Simulation summary

## silver(I) tetrafluoroborate (Pnma, #62)
DFT (r2SCAN) results
ΔE_hull: 0.0 meV atom⁻¹
cohesive energy Ec: 4.62 eV atom⁻¹
crystallographic density Dx: 4.58 g/cm3

## Ba3MgUS6 (R-3c, #167)
r2SCAN+rVV10 results
mean Ba on-site force constant: 73 N/m
mean Mg on-site force constant: 88 N/m
mean U on-site force constant: 185 N/m
mean S on-site force constant: 91 N/m

## FeSn2F6 (P-1)
r2SCAN+U+rVV10 and HSE06 results
ωLO,max: 464 cm-1

## CaNi2O3(O2) (Pmmn, #59), at a temperature of 300 K
r2SCAN+U results
lattice thermal conductivity (κl) along [100]: 12 W/m-K
lattice thermal conductivity along [010]: 13 W/m-K
lattice thermal conductivity along the c axis: 4.6 W/m-K